{"compound": "LaCuOS", "space_group": "P4/nmm", "system": "+1% biaxial strain in the (001) plane", "method": "DFT-PBEsol", "strain perpendicular to the (001) plane [%]": -1.099}
{"compound": "Pd5InAs", "space_group": "P4/mmm", "system": "-1% biaxial strain in the (001) plane", "method": "DFT-PBE", "strain perpendicular to the (001) plane [%]": 1.022}
{"compound": "FePdCo₂ intermetallic", "space_group": "I4/mmm", "system": "(001) in-plane biaxial strain of -2.4%", "method": "DFT-r2SCAN", "strain perpendicular to the (001) plane [%]": 2.870}
{"compound": "NiAgIn₄ intermetallic", "space_group": "I422", "system": "(001) in-plane biaxial strain of +1%", "method": "DFT-PBE", "strain perpendicular to the (001) plane [%]": -0.870}
{"compound": "ordered TiGaSn₀.₅Ge₀.₅", "space_group": "P4mm", "system": "(001) in-plane biaxial strain of -3.6%", "method": "DFT-PBEsol", "strain perpendicular to the (001) plane [%]": 1.841}
{"compound": "O₄SiZr", "space_group": "I4̄m2", "system": "(001) in-plane biaxial strain of -1.2%", "method": "DFT-PBE", "strain perpendicular to the (001) plane [%]": 1.131}
{"compound": "HgMg₂SeTe₂", "space_group": "I4̄m2", "system": "(001) in-plane biaxial strain of +3.6%", "method": "DFT-PBEsol", "strain perpendicular to the (001) plane [%]": -6.184}
{"compound": "anatase hafnium(IV) oxide", "system": "(001) in-plane biaxial strain of +0.5%", "method": "DFT-PBEsol", "strain perpendicular to the (001) plane [%]": -0.625}
{"compound": "lead zirconium titanium oxide (Pb₃ZrTi₂O₉)", "space_group": "P4mm", "system": "(001) in-plane biaxial strain of -1.5%", "method": "DFT-PBEsol", "strain perpendicular to the (001) plane [%]": 3.522}
{"compound": "K2Zn6O7", "space_group": "P42/mnm", "system": "-2.4% biaxial strain in the (001) plane", "method": "DFT-r2SCAN", "strain perpendicular to the (001) plane [%]": 2.574}
{"compound": "Ag₂InSn intermetallic", "space_group": "P4/mmm", "system": "(001) in-plane biaxial strain of +1%", "method": "DFT-PBEsol", "strain perpendicular to the (001) plane [%]": -0.891}
{"compound": "tetragonal strontium bismuth tantalum oxide", "system": "(001) in-plane biaxial strain of -3%", "method": "DFT-r2SCAN", "strain perpendicular to the (001) plane [%]": 3.273}